{"formula": "bare C54-TiSi2(001)", "case": "surface Ti atom (bonded to 8 Si, and to Cl of the adsorbate; level with the adsorbate-free surface's top heavy atom; one of 2 alike) beside reacted TiCl4 (split into Cl3Ti (on Si and Ti) and Cl (on Ti)), coverage 0.64 per nm²", "xc": "r2SCAN+rVV10", "remark": "the thin slab distorts; the surface is metastable, as it has a lower form; other products may be lower", "minimum Ti–Si bond length [Å]": 2.60, "d_max(Ti–Si) [Å]": 2.89, "titanium–chlorine bond distance to the adsorbate [Å]": 2.64}